First-principles data

Crystal	Space group	Case	Functional	Electron affinity [eV]
rhombohedral ordered ZnSe₀.₂Te₀.₈(112̄0) surface	#160	slab thickness = 4.2 Å	PBEsol	3.05
monoclinic LaYO₃ (lanthanum yttrium oxide)	#11	(010) surface plane, slab thickness = 5.6 Å	PBE0@PBE	0.79